Simulation summary

hexagonal Co₃Pt (P6₃/mmc, no. 194), double counting: fixed, kelvin: 1200; PBEsol+DMFT at 1200 K with a fixed double counting, paramagnetic; DMFT gap in the paramagnetic phase: 0.0 eV; DMFT mass enhancement: 2.2; electronic specific heat coefficient γ per formula unit from dynamical mean-field theory: 58.7 mJ/(mol K²); largest PM-state long-lived site magnetic moment along one axis calculated with DMFT: 1.2 Bohr magnetons; largest DMFT instantaneous on-site magnetic moment (z component): 1.71 Bohr magnetons
rhombohedral Ba₂SbI (R3̄m, no. 166); DD-RSH-CAM with spin-orbit coupling; theoretical excess of the smallest direct bandgap over the fundamental bandgap at the DD-RSH-CAM level: 0.15 eV
monoclinic SbBO₃ (Pc, no. 7); hybrid DFT (HSE06); theoretical smallest direct gap: 4.55 eV
YCo2Si (R-3m); DFT (PBE); average volume per atom: 16.1 Å3/atom
orthorhombic RbCaHfF₇ (Cmcm, no. 63); hybrid DFT (HSE06); theoretical VBM–CBM gap: 8.69 eV
monoclinic Na₂CoO₃ (Cc, no. 9); DFT (r2SCAN); site magnetic moment (max.): 1.98 Bohr magnetons; Js: 0.00 T; energetic preference for ferromagnetism over the lowest-lying alternative ordering: -5 meV per magnetic atom
cubic BeF₂ (I4₁32, no. 214); DFT (PBE); theoretical smallest direct gap: 7.89 eV
LuYH3 (Fd-3m); DFT (r2SCAN); average volume per atom: 13.2 Å3/atom
orthorhombic LiLuSiO₄ (Pbcn, no. 60); an optimally tuned hybrid (PBE-based); tuned short-range exact-exchange mixing parameter: 32.7 %; ⟨r²⟩ − ⟨r⟩² of the Wannier function used for tuning: 0.90 Å²
orthorhombic BaSiOS₂ (P2₁2₁2₁, no. 19); r2SCAN+rVV10; E_f: -2.25 eV per atom
orthorhombic CsAcHgTe₃ (Cmcm, no. 63); DFT (r2SCAN); −ΔE_rxn for O₂ uptake: 6.50 eV per molecule; O₂ uptake by weight in the first reaction step: 1.7 %
cubic LuScPt₂ (Fm3̄m, no. 225); DFT (PBE); average volume per atom: 19.1 Å3/atom
hexagonal LaNiH₈ (P6₃/mmc, no. 194); DFT (r2SCAN); E_f: -0.05 eV per atom
monoclinic AcCuSe₂ (P2₁/c, no. 14); hybrid DFT (HSE06); theoretical smallest direct gap: 1.77 eV
hexagonal CoNi₅ (P6̄2m, no. 189); DFT (r2SCAN); average volume per atom: 10.5 Å3/atom
CaCu5-type LaCu₅, element: H; DFT (r2SCAN); mean hydrogen binding energy in the H-filled host: 0.18 eV
Heusler Rh2MnGe (Fm-3m); DFT (r2SCAN); average volume per atom: 13.8 Å3/atom
tetragonal U₄CrSi₃ (I4/mcm, no. 140); DFT (r2SCAN) (remark: the magnetic order is undecided); magnetic moment: 0.00 μB/atom
orthorhombic Gd₂OSe₂ (Pnma, no. 62); DFT (r2SCAN); E_f: -2.74 eV per atom
BiBr3 (P213); DFT (PBE); magnetic moment: 0.00 μB/atom
tetragonal ThRu₄B₄ (P4₂/n, no. 86), treated as non-magnetic; DFT (r2SCAN); theoretical density: 9.99 g/cm³; atomisation energy per atom: 6.78 eV per atom; D(EF): 0.076 per eV per atom
orthorhombic BaZnF₄ (Cmc2₁, no. 36); DFT (r2SCAN); E_f: -3.41 eV per atom
trigonal RbLuHf₂O₆ (P3̄m1, no. 164); hybrid DFT (HSE06); theoretical VBM–CBM gap: 5.36 eV
rhombohedral Ni₁₂Fe₁₁TiO₃₂ (R3m, no. 160); r2SCAN+U; average volume per atom: 10.3 Å3/atom